DFT results

Q: What does LAK on r²SCAN geometries give for an In atom (bonded to 6 O at 2.09 to 2.41 Å) in amorphous InGaZnO4 of low density (5.53 g/cm³) (defect-free, quenched sample 4) (remark: such values missed their lab check, which had only other elements; a learned potential made the glass)?
A: The nuclear quadrupole interaction constant C_Q(¹¹⁵In) is -143 MHz.

Q: What does rev-vdW-DF2 give for the band of the skeletal bend at CH bonded to two C and Hf (the lower in wavenumber of 2 such; 2 modes per cell) at the reacting site before the step O-H* + O-Hf(C5H5)(NMe2)2* → (O)2Hf(C5H5)(NMe2)* + HNMe2 (earlier: HfCp(NMe2)3 binds at O-H and loses NMe2 as HNMe2) on amorphous SiO2 surface carrying 4.1 × 10¹⁴ OH/cm² (cell area 1.5 nm²) (remark: not checked against measurements; one small patch, and a learned potential made the glass)?
A: The out-of-plane IR intensity per cell is 0.4 km/mol.

Task: estimate the DD-r²SCAN result for v_O-v_O in HfO2 in Pca2_1 (most favourable atomic arrangement for each defect charge) (remark: its two charges lie on unlike sites or axes; not checked against measurements).
Answer: (2-/4-) charge transition level above the VBM 5.91 eV, ∂(ε(-2/-4) − E_VBM)/∂P 19 meV/GPa and pressure coefficient of the (-2/-4) transition level relative to the conduction band, as depth below the CBM -7 meV/GPa